{"compound": "C8H4N2Se2", "space_group": "P21/c", "method": "rVV10", "bulk modulus [GPa]": 15}
{"compound": "N-Nb₂O₅", "method": "HSE06", "remark": "doubtful: the result may have an error that comes from the set-up or the analysis", "longest distance from Nb to its first shell of neighbours [Å]": 2.318}
{"compound": "SrMg6Al2", "space_group": "P4/mmm", "system": "+0.75% biaxial strain in the (001) plane", "method": "PET-OMAD-S (machine-learned potential)", "volume [Å³/atom]": 24}
{"compound": "UPdSb₂", "space_group": "P4/nmm", "method": "LDA", "net magnetic moment [μB/atom]": 0.0}
{"compound": "CH₆F₆N₃Sb", "space_group": "R3̄m", "method": "r2SCAN+D4", "formation energy [eV/atom]": -1.4}
{"compound": "Fe₂Co₅Ni₅", "space_group": "C2/m", "system": "biaxial ε∥ = -0.5%, (010) plane", "method": "EAM (force field)", "volume [Å³/atom]": 11}
{"compound": "VAsSiO", "space_group": "Pmma", "system": "keeping the CrAsSiO lattice", "method": "LDA", "density of states within about 0.2 eV of the Fermi level [states/eV per atom]": 0.615, "spin polarisation near the Fermi level [%]": 42.48, "largest spin moment on one atom [μB]": 1.206}
{"compound": "Ba₃SnS₄", "space_group": "Pmm2", "method": "SevenNet-0 (machine-learned potential)", "bulk modulus [GPa]": 36}
{"compound": "In₂AgP", "space_group": "Cmcm", "method": "LDA", "remark": "doubtful: it includes the strain energy of another functional's geometry", "formation energy [eV/atom]": 0.1}
{"compound": "In₄BNP₄", "space_group": "R3m", "method": "MACE-MPA-0 (machine-learned potential)", "shear modulus (Hill average) [GPa]": 25.98, "Young's modulus (Hill average) [GPa]": 70.01, "elastic constant C11 [GPa]": 111.6, "elastic constant C12 [GPa]": 56.93, "elastic constant C13 [GPa]": 51.40, "elastic constant C33 [GPa]": 151.1}
{"compound": "Hf₂ReRh", "space_group": "P4/mmm", "system": "keeping the Hf₂MnRh lattice", "method": "r2SCAN-L", "density of states within about 0.2 eV of the Fermi level [states/eV per atom]": 0.295, "mean Fermi velocity [10⁵ m/s]": 4.602}
{"compound": "Sc₂Hf₂O₇", "space_group": "Fd3̄m", "method": "PBEsol", "volume [Å³/atom]": 12}